Relaxed structures from a DFT study of these cases:
- an O vacancy with added 2 F near the interface of Al2O3 on As-terminated GaAs(001)
- an O vacancy near the interface of Al2O3 on As-terminated GaAs(001)

They can include metastable forms and reference structures, such as a clean host or a free molecule. Learned potentials proposed many of the starting structures, and made any amorphous part.

A periodic cell (Al56As56F2Ga48H4O77), relaxed in r2SCAN:
243
Lattice="11.3358 0 0 0 11.3358 0 -0.0883 -0.3394 31.3893" pbc="T T T"
As 9.628 3.474 0.056
As 3.64 3.535 0.27
As 1.132 6.541 0.266
As 7.541 7.308 0.3
As 0.866 0.394 0.38
H 0.066 5.483 0.503
As 10.317 10.015 0.546
As 4.855 10.147 0.744
As 6.565 0.586 0.921
Ga 8.583 5.286 1.402
Ga 11.168 2.518 1.625
Ga 2.711 5.278 1.695
Ga 5.387 2.682 1.754
Ga 0.041 8.073 1.811
Ga 5.908 8.178 1.878
Ga 2.759 11.02 1.887
Ga 8.58 10.94 2.078
As 7.084 3.973 3.008
As 4.249 6.74 3.053
As 9.851 6.681 3.125
As 1.326 3.852 3.156
As 4.133 1.168 3.284
As 9.947 1.159 3.296
As 1.45 9.485 3.254
As 7.155 9.537 3.454
Ga 5.665 5.329 4.502
Ga 8.427 2.574 4.58
Ga 11.286 5.297 4.563
Ga 2.884 8.075 4.62
Ga 0.017 10.974 4.637
Ga 2.727 2.549 4.685
Ga 8.564 8.047 4.721
Ga 5.619 11.041 4.664
As 7.069 1.119 6.03
As 9.874 3.925 6.036
As 4.245 3.952 6.002
As 1.415 6.684 6.004
As 4.233 9.563 6.042
As 1.393 1.058 6.082
As 7.048 6.682 6.05
As 9.956 9.548 6.059
Ga 5.644 2.527 7.435
Ga 0.041 8.128 7.444
Ga 5.667 8.156 7.448
Ga 8.501 10.994 7.43
Ga 11.291 2.482 7.454
Ga 2.834 5.322 7.461
Ga 8.478 5.308 7.483
Ga 2.828 10.98 7.482
As 4.262 1.087 8.861
As 9.901 1.061 8.881
As 1.406 3.889 8.861
As 7.063 3.897 8.889
As 9.928 6.74 8.856
As 4.246 6.755 8.876
As 1.42 9.542 8.882
As 7.093 9.572 8.856
Ga 2.837 2.488 10.289
Ga 8.485 2.481 10.298
Ga -0.007 5.312 10.276
Ga 5.676 5.351 10.288
Ga 2.837 8.155 10.315
Ga 8.516 8.151 10.278
Ga -0.015 10.947 10.281
Ga 5.694 11.014 10.274
As 1.418 1.03 11.662
As 7.12 1.052 11.736
As 4.267 3.94 11.691
As 9.869 3.944 11.696
As 1.42 6.702 11.71
As 7.119 6.738 11.721
As 9.897 9.549 11.732
As 4.27 9.604 11.68
Ga 11.277 2.446 12.99
Ga 5.73 2.554 13.081
Ga -0.036 8.079 13.11
Ga 5.713 8.211 13.07
Ga 2.862 11.003 13.123
Ga 2.861 5.328 13.157
Ga 8.485 5.326 13.231
Ga 8.52 10.969 13.21
As 1.407 3.764 14.392
As 1.423 9.486 14.448
As 9.986 1.088 14.529
As 4.293 1.19 14.455
As 4.359 6.807 14.517
As 7.051 9.541 14.617
As 7.078 3.878 14.662
As 9.933 6.728 14.678
Ga -0.002 5.043 15.882
Ga 2.877 8.173 15.918
Ga 0.156 10.977 15.884
Ga 5.681 11.15 15.9
Ga 2.849 2.513 15.955
Ga 5.575 5.295 16.045
Ga 8.564 2.427 16.063
Ga 8.548 8.247 16.14
As 1.979 6.073 16.993
As 3.713 10.226 17.133
As 9.609 10.169 17.131
As 1.881 0.656 17.352
As 3.745 4.335 17.42
As 7.058 1.044 17.533
As 10.271 3.491 17.502
As 7.114 6.639 17.562
H 5.981 2.149 17.698
Al 9.146 5.474 18.094
H 1.539 6.354 18.409
F 4.16 7.508 18.7
Al 9.974 9.869 19.416
Al 4.114 10.413 19.479
O 9.67 6.097 19.654
O 10.86 8.348 19.921
O 5.241 0.374 20.063
Al 7.019 6.309 20.054
O 8.325 10.149 20.094
O 2.471 10.403 20.153
Al 7.213 0.188 20.264
O 2.65 2.03 20.297
O 2.149 7.528 20.281
Al 1.392 0.617 20.434
Al 4.024 7.475 20.393
Al 1.154 9.092 20.379
F 4.912 9.097 20.4
O -0.021 10.693 20.41
O 8.166 1.721 20.522
O 5.394 3.266 20.487
Al 4.362 1.833 20.62
O 0.185 2.014 20.602
O 0.308 4.689 20.636
O 7.806 4.724 20.577
O 5.302 6.178 20.615
O 2.811 4.731 20.827
Al 1.521 5.961 20.841
O 7.838 7.653 20.846
Al 7.139 3.158 20.927
Al 9.816 4.813 20.932
Al 1.471 3.317 20.955
Al 9.652 7.476 20.962
Al 4.537 4.707 21.24
Al 9.908 1.704 21.265
Al 7.834 9.239 21.791
O 9.579 3.318 22.02
O 9.588 8.976 22.125
O 1.023 9.105 22.15
O 7.168 10.953 22.087
O 9.817 6.107 22.175
O 3.784 7.675 22.246
O 1.685 0.635 22.3
O 4.333 1.645 22.38
Al 10.909 10.198 22.373
O 10.07 0.462 22.483
O 1.321 6.404 22.556
O 6.938 2.847 22.674
O 1.435 3.47 22.895
O 4.782 4.456 22.93
Al 2.124 7.971 22.907
Al 3.314 0.344 23.039
O 3.993 10.164 23.025
O 6.661 8.539 23.102
Al 4.902 8.748 23.142
Al 8.517 3.066 23.44
Al 5.376 2.537 23.508
Al 1.305 1.827 23.594
Al 7.482 0.226 23.736
Al 1.304 5.091 23.73
Al 9.541 5.95 23.895
O 11.186 10.389 24.173
O 8.595 1.559 24.264
O 5.967 0.883 24.385
O 8.485 4.532 24.359
O 8.72 7.398 24.419
O 2.692 1.123 24.512
Al 10.008 0.431 24.567
O 11.255 1.84 24.625
Al 4.583 5.024 24.641
O 2.756 5.568 24.631
O 2.065 8.495 24.605
O 8.631 10.425 24.555
O 11.085 5.379 24.665
Al 6.713 7.658 24.76
O 4.904 8.188 24.838
O 4.916 3.276 25.006
O 6.271 5.919 25.016
Al 9.085 8.889 25.314
Al 0.772 9.518 25.341
Al 3.498 8.951 25.723
Al 7.492 4.901 25.844
Al 5.578 0.315 26.022
O 4.211 10.549 25.976
Al 2.815 0.523 26.201
O 7.533 8.51 26.229
O 10.711 8.746 26.24
Al -0.043 1.999 26.408
Al 2.73 6.006 26.407
O 1.834 10.364 26.388
O 10.266 0.535 26.516
O 4.158 5.028 26.53
Al 10.808 5.127 26.49
O 8.982 5.636 26.611
O 1.684 1.879 26.832
Al 4.721 3.36 26.765
O 6.964 0.02 26.948
O 4.434 1.477 26.863
O 3.164 7.677 26.935
O 10.591 3.478 26.987
O 6.561 3.828 26.967
O 1.124 5.601 26.973
Al 7.685 8.408 27.958
Al 11.107 8.694 28.061
Al 10.309 0.319 28.284
O 3.751 3.143 28.438
Al 8.824 5.673 28.394
O 7.403 6.744 28.477
Al 1.703 2.358 28.579
O 9.392 8.604 28.575
Al 6.928 0.128 28.663
O 11.183 1.775 28.739
Al 6.813 3.571 28.741
O 10.538 5.528 28.68
O 1.03 7.63 28.654
Al 2.949 7.718 28.732
O 0.169 10.341 28.663
Al 4.427 1.385 28.763
O 8.479 4.036 28.891
Al 1.034 5.747 28.902
O 5.13 -0.241 29.027
O 6.228 1.929 28.991
O 8.787 0.007 29.127
O 2.639 0.886 29.077
Al 10.526 3.547 29.074
O 2.901 5.903 29.051
O 1.052 3.9 29.156
O 7.096 9.52 29.22
O 4.828 7.788 29.282
O 5.657 4.861 29.394
O 2.929 9.428 29.371
Al 3.897 4.498 29.627
Al 1.729 10.737 29.551
Al 6.097 6.574 29.732
Al 4.74 9.539 29.744
Al 8.793 9.704 29.942
H 6.86 0.407 30.855

A periodic cell (Al56As56F2Ga48H4O77), relaxed in r2SCAN:
243
Lattice="11.3358 0 0 0 11.3358 0 -0.0883 -0.3394 31.3893" pbc="T T T"
As 9.629 3.48 0.057
As 3.634 3.539 0.273
As 1.126 6.55 0.261
As 7.538 7.315 0.311
As 0.875 0.41 0.375
H 0.061 5.494 0.509
As 10.323 10.037 0.562
As 4.852 10.158 0.748
As 6.562 0.597 0.919
Ga 8.582 5.298 1.397
Ga 11.173 2.531 1.62
Ga 5.385 2.692 1.749
Ga 2.709 5.293 1.686
Ga 0.041 8.091 1.804
Ga 5.904 8.194 1.881
Ga 2.756 11.038 1.885
Ga 8.578 10.961 2.079
As 7.077 3.992 2.999
As 4.24 6.76 3.047
As 1.322 3.875 3.149
As 9.848 6.701 3.117
As 1.444 9.504 3.249
As 4.128 1.188 3.28
As 9.942 1.183 3.292
As 7.149 9.559 3.452
Ga 5.658 5.352 4.488
Ga 8.42 2.6 4.569
Ga 11.281 5.323 4.552
Ga 2.877 8.099 4.611
Ga 0.01 10.997 4.626
Ga 2.721 2.574 4.674
Ga 8.56 8.069 4.71
Ga 5.612 11.066 4.654
As 7.058 1.15 6.017
As 4.235 3.982 5.99
As 9.863 3.957 6.021
As 1.403 6.714 5.993
As 7.036 6.711 6.035
As 4.22 9.594 6.027
As 9.946 9.577 6.049
As 1.38 1.087 6.067
Ga 11.278 2.515 7.433
Ga 5.633 2.56 7.419
Ga 2.823 5.357 7.444
Ga 0.031 8.16 7.43
Ga 5.654 8.191 7.424
Ga 8.489 11.027 7.411
Ga 8.467 5.34 7.464
Ga 2.815 11.014 7.463
As 4.243 1.126 8.841
As 1.388 3.927 8.838
As 9.911 6.775 8.837
As 7.073 9.611 8.833
As 9.884 1.101 8.86
As 7.049 3.935 8.87
As 4.229 6.8 8.853
As 1.405 9.583 8.864
Ga 8.494 8.191 10.246
Ga 5.674 11.055 10.248
Ga 2.818 2.533 10.262
Ga 8.469 2.521 10.275
Ga -0.026 5.348 10.254
Ga 5.662 5.401 10.255
Ga 2.821 8.2 10.293
Ga 11.302 10.991 10.256
As 1.393 1.082 11.635
As 7.094 1.098 11.707
As 4.245 4 11.65
As 9.849 3.984 11.679
As 1.395 6.751 11.68
As 7.1 6.783 11.695
As 9.868 9.594 11.694
As 4.252 9.651 11.66
Ga 11.255 2.488 12.976
Ga 5.711 2.625 13.031
Ga 5.699 8.259 13.043
Ga 2.841 5.383 13.119
Ga 11.26 8.123 13.068
Ga 2.838 11.061 13.088
Ga 8.465 5.375 13.206
Ga 8.49 11.009 13.171
As 4.263 1.28 14.396
As 1.381 3.837 14.359
As 1.369 9.547 14.39
As 9.941 1.126 14.498
As 4.336 6.859 14.486
As 7.054 3.93 14.632
As 7.032 9.591 14.595
As 9.901 6.785 14.656
Ga 5.676 -0.084 15.819
Ga 2.843 8.261 15.838
Ga 0.104 11.025 15.846
Ga 2.812 2.587 15.914
Ga -0.028 5.109 15.852
Ga 8.527 2.465 16.034
Ga 5.554 5.343 16.017
Ga 8.53 8.305 16.133
As 1.966 6.158 16.974
As 3.637 10.374 16.96
As 9.631 10.174 17.174
As 1.816 0.738 17.289
As 3.72 4.404 17.402
As 7.034 1.079 17.507
As 10.261 3.521 17.452
As 7.095 6.673 17.566
H 5.958 2.185 17.672
Al 9.115 5.468 18.098
H 1.502 6.423 18.387
F 4.385 8.545 19.226
Al 4.057 10.323 19.278
Al 10.003 9.787 19.453
O 9.646 6.043 19.672
O 5.226 0.189 20.036
O 10.912 8.254 19.952
Al 7.012 6.267 20.062
O 8.335 10.06 20.108
O 2.497 10.325 20.13
Al 7.215 0.08 20.316
O 2.663 1.932 20.303
O 2.291 7.461 20.301
Al 1.204 9.004 20.415
O 0.013 10.609 20.437
Al 1.404 0.542 20.469
O 8.158 1.632 20.517
O 5.382 3.152 20.467
O 5.232 6.153 20.527
Al 4.375 1.689 20.615
O 0.195 1.946 20.602
O 0.331 4.648 20.626
O 7.752 4.665 20.557
Al 4.124 7.572 20.704
O 2.81 4.627 20.816
Al 7.133 3.08 20.912
Al 1.482 3.252 20.945
Al 9.846 4.755 20.932
Al 1.577 5.906 20.857
O 7.844 7.564 20.909
Al 9.666 7.409 20.999
Al 4.534 4.627 21.189
Al 9.911 1.631 21.26
F 5.353 8.881 21.256
Al 7.83 9.154 21.843
O 9.569 3.254 21.989
O 9.611 8.916 22.129
O 7.192 10.893 22.121
O 9.832 6.028 22.19
O 1.062 9.03 22.184
O 1.698 0.559 22.321
O 4.369 1.515 22.377
Al 10.933 10.133 22.399
O 10.093 0.401 22.483
O 3.761 7.55 22.461
O 1.316 6.348 22.566
O 6.939 2.775 22.663
O 1.44 3.408 22.887
O 4.796 4.423 22.885
Al 2.11 7.904 23.036
Al 3.317 0.26 23.084
Al 5 8.733 23.119
O 3.924 10.056 23.224
O 6.783 8.529 23.259
Al 8.518 3.004 23.426
Al 5.391 2.437 23.509
Al 1.315 1.774 23.602
Al 1.314 5.023 23.734
Al 7.499 0.149 23.778
Al 9.572 5.88 23.916
O 11.2 10.338 24.192
O 8.603 1.503 24.261
O 5.968 0.802 24.406
O 8.506 4.461 24.354
O 2.71 1.106 24.525
O 8.804 7.334 24.466
Al 10.022 0.385 24.592
O 11.264 1.795 24.632
Al 4.605 4.982 24.604
O 2.766 5.528 24.623
O 8.666 10.38 24.595
O 11.109 5.304 24.683
O 2.047 8.466 24.714
Al 6.753 7.603 24.824
O 4.974 8.136 24.856
O 4.935 3.234 24.977
O 6.302 5.858 25.009
Al 9.119 8.837 25.342
Al 0.775 9.529 25.418
Al 3.587 8.864 25.693
Al 7.511 4.832 25.835
Al 5.55 0.24 26.043
O 4.157 10.495 26.048
Al 2.792 0.524 26.229
O 7.577 8.456 26.266
O 10.72 8.727 26.292
Al -0.031 1.975 26.416
Al 2.753 5.967 26.404
O 10.263 0.522 26.533
O 4.18 4.986 26.506
Al 10.824 5.095 26.517
O 1.707 10.488 26.466
O 8.982 5.578 26.608
Al 4.736 3.321 26.745
O 1.7 1.929 26.83
O 4.438 1.446 26.859
O 3.204 7.636 26.94
O 6.948 -0.047 26.953
O 10.593 3.445 27.01
O 6.57 3.774 26.963
O 1.149 5.567 26.978
Al 7.704 8.381 27.994
Al 11.11 8.667 28.101
Al 10.316 0.297 28.298
O 3.773 3.121 28.437
Al 8.826 5.64 28.386
O 7.415 6.715 28.497
Al 1.713 2.353 28.584
O 9.4 8.573 28.625
Al 6.932 0.096 28.667
Al 6.82 3.54 28.739
O 10.548 5.514 28.65
O 1.05 7.605 28.656
Al 2.965 7.694 28.732
O 0.152 10.311 28.715
Al 4.435 1.363 28.76
O 11.202 1.747 28.754
O 8.485 4.007 28.893
Al 1.049 5.726 28.9
O 5.133 -0.262 29.035
O 6.238 1.898 28.99
O 8.787 -0.009 29.132
O 2.646 0.872 29.067
Al 10.533 3.518 29.068
O 2.917 5.878 29.055
O 1.055 3.886 29.171
O 7.104 9.502 29.243
O 4.837 7.769 29.297
O 5.673 4.837 29.398
O 2.933 9.407 29.374
Al 1.736 10.722 29.539
Al 3.914 4.476 29.623
Al 6.105 6.551 29.744
Al 4.74 9.521 29.752
Al 8.799 9.696 29.965
H 6.854 0.423 30.854

A periodic cell (Al56As56F2Ga48H4O77), relaxed in r2SCAN:
243
Lattice="11.3358 0 0 0 11.3358 0 -0.0883 -0.3394 31.3893" pbc="T T T"
As 9.627 3.468 0.06
As 3.641 3.527 0.27
As 1.136 6.533 0.274
As 7.55 7.314 0.302
As 0.871 0.396 0.383
H 0.069 5.476 0.508
As 10.325 10.014 0.546
As 4.861 10.146 0.737
As 6.571 0.582 0.924
Ga 8.588 5.284 1.402
Ga 11.171 2.513 1.627
Ga 2.714 5.268 1.7
Ga 5.391 2.675 1.754
Ga 0.047 8.067 1.813
Ga 5.909 8.175 1.876
Ga 2.766 11.013 1.884
Ga 8.586 10.932 2.08
As 7.089 3.964 3.005
As 4.255 6.729 3.05
As 9.857 6.672 3.124
As 1.33 3.84 3.157
As 9.953 1.15 3.296
As 4.14 1.157 3.284
As 1.457 9.476 3.25
As 7.159 9.527 3.453
Ga 5.669 5.315 4.498
Ga 8.43 2.561 4.578
Ga 11.289 5.284 4.562
Ga 2.888 8.061 4.616
Ga 0.021 10.96 4.633
Ga 2.73 2.534 4.684
Ga 8.566 8.032 4.718
Ga 5.623 11.028 4.664
As 7.076 1.103 6.028
As 4.251 3.934 5.998
As 9.879 3.908 6.032
As 1.42 6.667 6
As 7.054 6.662 6.044
As 4.239 9.544 6.038
As 1.398 1.039 6.078
As 9.962 9.531 6.054
Ga 5.648 2.507 7.431
Ga 11.295 2.461 7.448
Ga 0.044 8.108 7.439
Ga 5.673 8.133 7.441
Ga 8.506 10.972 7.425
Ga 2.838 5.301 7.456
Ga 8.48 5.286 7.477
Ga 2.832 10.958 7.476
As 9.93 6.716 8.848
As 7.1 9.545 8.849
As 9.909 1.036 8.875
As 4.266 1.062 8.853
As 1.412 3.863 8.854
As 7.07 3.872 8.885
As 4.255 6.729 8.868
As 1.426 9.518 8.875
Ga 2.841 2.458 10.283
Ga 8.491 2.451 10.29
Ga -0.007 5.284 10.263
Ga 5.679 5.321 10.284
Ga 2.846 8.128 10.302
Ga 8.52 8.123 10.274
Ga -0.01 10.921 10.277
Ga 5.696 10.983 10.262
As 1.426 0.998 11.66
As 7.125 1.013 11.718
As 4.272 3.904 11.684
As 9.878 3.91 11.686
As 1.428 6.673 11.686
As 7.119 6.709 11.716
As 9.906 9.517 11.724
As 4.274 9.576 11.673
Ga 11.289 2.417 12.987
Ga 5.734 2.505 13.064
Ga 2.849 5.287 13.136
Ga -0.021 8.042 13.092
Ga 5.717 8.188 13.065
Ga 2.868 10.967 13.125
Ga 8.49 5.291 13.214
Ga 8.52 10.931 13.196
As 1.404 3.745 14.394
As 4.305 1.146 14.459
As 9.986 1.051 14.507
As 4.333 6.779 14.492
As 1.422 9.454 14.456
As 7.088 3.82 14.632
As 9.966 6.679 14.641
As 7.065 9.5 14.617
Ga 2.839 2.471 15.938
Ga 11.287 4.985 15.894
Ga 2.863 8.132 15.925
Ga 0.141 10.949 15.88
Ga 5.695 11.106 15.91
Ga 5.541 5.226 15.96
Ga 8.597 2.392 16.064
Ga 8.61 8.181 16.087
As 1.974 6.014 17.008
As 9.585 10.136 17.112
As 3.71 10.194 17.161
As 1.866 0.637 17.351
As 3.762 4.295 17.406
As 7.244 6.453 17.359
As 7.064 1.025 17.534
As 10.275 3.456 17.484
H 5.981 2.127 17.681
H 1.51 6.234 18.435
Al 8.85 5.084 18.531
F 4.907 7.825 18.954
Al 9.978 9.883 19.402
Al 4.081 10.508 19.505
Al 6.501 7.012 19.553
O 9.76 6.097 19.66
O 10.863 8.367 19.919
O 5.243 0.439 20.052
O 8.202 4.336 20.124
O 8.333 10.166 20.079
O 2.251 7.572 20.204
O 2.441 10.445 20.168
Al 7.222 0.184 20.255
O 2.665 2.048 20.299
Al 1.138 9.121 20.372
O -0.038 10.71 20.426
Al 1.387 0.636 20.482
O 5.451 3.325 20.465
O 8.216 1.64 20.577
Al 4.386 1.905 20.608
O 0.202 2.026 20.646
O 0.357 4.692 20.643
O 5.243 6.264 20.641
Al 4.022 7.609 20.577
O 7.693 7.743 20.649
F 4.782 9.291 20.672
Al 7.22 3.115 20.836
O 2.846 4.743 20.823
Al 1.563 5.983 20.779
Al 9.886 4.78 20.942
Al 9.556 7.433 20.855
Al 1.503 3.329 20.974
Al 4.575 4.748 21.23
Al 9.931 1.691 21.315
Al 7.788 9.238 21.767
O 9.659 3.306 22.095
O 9.524 8.914 22.082
O 1.008 9.096 22.143
O 7.129 10.936 22.079
O 9.685 6.096 22.151
O 1.722 0.675 22.327
O 4.368 1.708 22.369
O 3.748 7.717 22.362
Al 10.849 10.131 22.374
O 10.072 0.42 22.511
O 1.312 6.427 22.497
O 6.977 2.945 22.612
O 1.455 3.497 22.905
O 4.797 4.499 22.925
Al 2.076 7.98 22.968
Al 3.355 0.422 23.067
O 6.632 8.526 23.096
O 3.964 10.217 23.146
Al 4.886 8.811 23.222
Al 8.533 3.092 23.448
Al 5.414 2.628 23.477
Al 1.321 1.862 23.612
Al 7.469 0.233 23.72
Al 1.297 5.126 23.698
Al 9.504 5.974 23.881
O 8.585 1.566 24.238
O 11.129 10.317 24.18
O 5.971 0.932 24.366
O 8.474 4.548 24.386
O 8.711 7.425 24.435
Al 9.998 0.425 24.541
O 2.724 1.204 24.531
O 11.259 1.818 24.622
Al 4.583 5.067 24.64
O 11.074 5.418 24.628
O 2.744 5.622 24.604
O 8.6 10.432 24.55
O 2.025 8.481 24.651
Al 6.709 7.69 24.784
O 4.908 8.248 24.904
O 4.968 3.33 25
O 6.265 5.956 25.032
Al 9.085 8.915 25.331
Al 0.746 9.519 25.373
Al 3.468 9.022 25.764
Al 7.485 4.933 25.86
Al 5.591 0.376 26.016
O 4.227 10.605 26.016
Al 2.831 0.566 26.205
O 7.537 8.539 26.25
O 10.698 8.757 26.285
Al -0.056 2.003 26.408
Al 2.706 6.055 26.387
O 1.863 10.379 26.355
O 10.26 0.531 26.51
O 4.124 5.056 26.511
Al 10.801 5.144 26.453
O 8.988 5.663 26.623
O 1.674 1.891 26.832
Al 4.722 3.403 26.762
O 6.974 0.082 26.947
O 4.445 1.534 26.86
O 10.591 3.5 26.955
O 6.55 3.874 26.99
O 1.103 5.639 26.963
O 3.146 7.711 26.95
Al 7.681 8.418 27.975
Al 11.094 8.701 28.099
Al 10.3 0.328 28.282
O 3.745 3.173 28.438
Al 8.828 5.688 28.405
O 7.399 6.751 28.484
Al 1.696 2.377 28.573
O 9.38 8.614 28.61
Al 6.926 0.161 28.662
O 11.167 1.796 28.721
O 10.534 5.536 28.721
O 1.024 7.644 28.681
Al 2.947 7.732 28.747
O 0.175 10.359 28.659
Al 4.427 1.419 28.764
Al 6.809 3.596 28.757
O 8.48 4.047 28.895
Al 1.026 5.761 28.905
O 5.129 -0.211 29.023
O 6.227 1.956 29.006
O 8.782 0.017 29.133
O 2.638 0.906 29.068
Al 10.519 3.569 29.087
O 2.893 5.919 29.062
O 1.048 3.914 29.15
O 7.078 9.538 29.224
O 4.827 7.801 29.286
O 5.648 4.879 29.413
O 2.936 9.449 29.369
Al 3.888 4.514 29.639
Al 1.735 10.755 29.552
Al 6.094 6.589 29.741
Al 4.756 9.559 29.733
Al 8.772 9.721 29.963
H 6.867 0.407 30.858

A periodic cell (Al56As56F2Ga48H4O77), relaxed in r2SCAN:
243
Lattice="11.3358 0 0 0 11.3358 0 -0.0883 -0.3394 31.3893" pbc="T T T"
As 9.626 3.467 0.059
As 3.641 3.528 0.27
As 1.136 6.533 0.275
As 7.548 7.312 0.304
As 0.87 0.395 0.383
H 0.069 5.475 0.509
As 10.323 10.012 0.547
As 4.861 10.145 0.737
As 6.571 0.581 0.924
Ga 8.586 5.282 1.402
Ga 11.169 2.512 1.627
Ga 2.712 5.267 1.701
Ga 5.389 2.674 1.755
Ga 0.045 8.065 1.814
Ga 5.908 8.173 1.877
Ga 2.765 11.011 1.884
Ga 8.585 10.93 2.082
As 7.088 3.962 3.005
As 4.254 6.728 3.051
As 9.855 6.67 3.125
As 1.329 3.838 3.157
As 9.952 1.148 3.297
As 4.138 1.155 3.284
As 1.456 9.475 3.251
As 7.158 9.525 3.454
Ga 5.667 5.313 4.499
Ga 8.429 2.559 4.578
Ga 11.287 5.282 4.562
Ga 2.886 8.06 4.617
Ga 0.021 10.959 4.634
Ga 2.729 2.532 4.684
Ga 8.565 8.03 4.718
Ga 5.622 11.026 4.664
As 7.074 1.101 6.028
As 4.25 3.932 5.998
As 9.878 3.906 6.033
As 1.419 6.665 6.001
As 7.053 6.66 6.045
As 4.238 9.542 6.038
As 1.397 1.037 6.078
As 9.961 9.529 6.054
Ga 5.647 2.505 7.432
Ga 11.294 2.459 7.448
Ga 0.043 8.106 7.439
Ga 5.671 8.131 7.442
Ga 8.505 10.971 7.425
Ga 2.837 5.299 7.456
Ga 8.479 5.284 7.478
Ga 2.83 10.957 7.476
As 9.929 6.714 8.848
As 7.099 9.543 8.849
As 9.908 1.034 8.875
As 4.266 1.06 8.854
As 1.411 3.861 8.854
As 7.069 3.871 8.885
As 4.254 6.727 8.868
As 1.425 9.517 8.876
Ga 8.49 2.45 10.29
Ga 2.839 2.456 10.283
Ga -0.008 5.282 10.263
Ga 5.678 5.32 10.285
Ga 2.845 8.126 10.303
Ga 8.519 8.121 10.274
Ga -0.011 10.919 10.277
Ga 5.695 10.981 10.262
As 1.425 0.996 11.66
As 7.124 1.012 11.719
As 4.271 3.902 11.685
As 9.877 3.909 11.686
As 1.427 6.671 11.687
As 7.118 6.708 11.717
As 9.905 9.515 11.725
As 4.273 9.574 11.673
Ga 11.288 2.416 12.987
Ga 5.734 2.504 13.065
Ga 2.848 5.286 13.136
Ga -0.022 8.041 13.093
Ga 5.716 8.187 13.066
Ga 2.867 10.966 13.125
Ga 8.489 5.29 13.215
Ga 8.519 10.93 13.197
As 1.403 3.744 14.395
As 9.986 1.05 14.508
As 4.304 1.145 14.46
As 4.333 6.779 14.492
As 1.421 9.453 14.456
As 7.087 3.818 14.633
As 9.965 6.677 14.641
As 7.065 9.499 14.618
Ga 2.839 2.47 15.938
Ga 11.286 4.984 15.894
Ga 2.863 8.131 15.925
Ga 0.141 10.948 15.88
Ga 5.695 11.105 15.91
Ga 5.541 5.225 15.96
Ga 8.596 2.391 16.065
Ga 8.61 8.18 16.088
As 1.972 6.014 17.008
As 9.585 10.135 17.112
As 3.71 10.193 17.162
As 1.866 0.637 17.351
As 3.761 4.295 17.407
As 7.244 6.452 17.359
As 7.062 1.025 17.534
As 10.275 3.455 17.484
H 5.979 2.128 17.681
H 1.509 6.238 18.435
Al 8.851 5.085 18.532
F 4.908 7.824 18.954
Al 9.979 9.884 19.402
Al 4.081 10.509 19.505
Al 6.502 7.012 19.554
O 9.761 6.098 19.659
O 10.864 8.368 19.919
O 5.244 0.44 20.052
O 8.202 4.337 20.124
O 8.334 10.168 20.08
O 2.253 7.573 20.204
O 2.442 10.446 20.168
Al 7.222 0.185 20.255
O 2.666 2.049 20.298
Al 1.139 9.123 20.372
O -0.037 10.711 20.426
Al 1.387 0.637 20.483
O 5.452 3.326 20.465
O 8.216 1.641 20.577
Al 4.386 1.906 20.608
O 0.202 2.027 20.646
O 0.358 4.693 20.643
O 5.244 6.265 20.642
Al 4.023 7.61 20.577
O 7.694 7.744 20.649
F 4.782 9.292 20.672
Al 7.221 3.116 20.837
O 2.847 4.744 20.823
Al 1.564 5.984 20.779
Al 9.887 4.782 20.942
Al 9.557 7.434 20.854
Al 1.504 3.33 20.975
Al 4.576 4.749 21.231
Al 9.932 1.692 21.315
Al 7.789 9.239 21.767
O 9.66 3.307 22.095
O 9.524 8.915 22.082
O 1.009 9.097 22.144
O 7.13 10.937 22.079
O 9.685 6.097 22.15
O 1.723 0.676 22.327
O 4.369 1.709 22.369
O 3.748 7.718 22.362
Al 10.85 10.133 22.374
O 10.073 0.421 22.511
O 1.313 6.428 22.497
O 6.977 2.946 22.612
O 1.455 3.498 22.905
O 4.798 4.5 22.925
Al 2.076 7.981 22.968
Al 3.355 0.423 23.066
O 6.633 8.527 23.096
O 3.966 10.218 23.145
Al 4.886 8.812 23.222
Al 8.533 3.093 23.448
Al 5.415 2.629 23.478
Al 1.322 1.863 23.613
Al 7.47 0.234 23.721
Al 1.298 5.127 23.697
Al 9.504 5.975 23.88
O 8.586 1.567 24.238
O 11.13 10.318 24.18
O 5.972 0.933 24.366
O 8.475 4.549 24.386
O 8.711 7.426 24.435
Al 9.999 0.427 24.542
O 2.725 1.205 24.531
O 11.259 1.819 24.622
Al 4.583 5.068 24.64
O 11.074 5.419 24.627
O 2.744 5.623 24.604
O 8.601 10.433 24.55
O 2.026 8.483 24.65
Al 6.71 7.691 24.784
O 4.909 8.249 24.904
O 4.967 3.331 25
O 6.265 5.957 25.033
Al 9.086 8.916 25.331
Al 0.747 9.521 25.373
Al 3.469 9.022 25.764
Al 7.486 4.934 25.861
Al 5.592 0.376 26.016
O 4.228 10.606 26.015
Al 2.832 0.566 26.205
O 7.537 8.54 26.25
O 10.698 8.758 26.285
Al -0.055 2.003 26.409
Al 2.706 6.056 26.387
O 1.863 10.381 26.356
O 10.261 0.532 26.51
O 4.124 5.057 26.511
Al 10.802 5.145 26.451
O 8.989 5.664 26.623
O 1.676 1.892 26.831
Al 4.722 3.404 26.762
O 6.974 0.082 26.948
O 4.446 1.534 26.861
O 10.591 3.501 26.955
O 6.55 3.874 26.989
O 1.102 5.641 26.963
O 3.147 7.712 26.95
Al 7.682 8.419 27.975
Al 11.094 8.702 28.099
Al 10.301 0.329 28.281
O 3.744 3.174 28.439
Al 8.829 5.689 28.406
O 7.399 6.752 28.484
Al 1.698 2.378 28.572
O 9.381 8.615 28.61
Al 6.926 0.161 28.663
O 11.168 1.797 28.719
O 10.534 5.536 28.723
O 1.024 7.645 28.681
Al 2.947 7.733 28.747
O 0.176 10.359 28.659
Al 4.428 1.419 28.765
Al 6.809 3.597 28.756
O 8.48 4.048 28.894
Al 1.026 5.761 28.905
O 5.13 -0.211 29.024
O 6.227 1.957 29.006
O 8.782 0.018 29.132
O 2.638 0.907 29.068
Al 10.52 3.57 29.085
O 2.893 5.919 29.062
O 1.048 3.915 29.15
O 7.079 9.539 29.225
O 4.827 7.802 29.286
O 5.648 4.88 29.412
O 2.936 9.449 29.368
Al 3.888 4.515 29.639
Al 1.735 10.756 29.552
Al 6.094 6.589 29.741
Al 4.756 9.559 29.733
Al 8.773 9.723 29.963
H 6.867 0.408 30.859
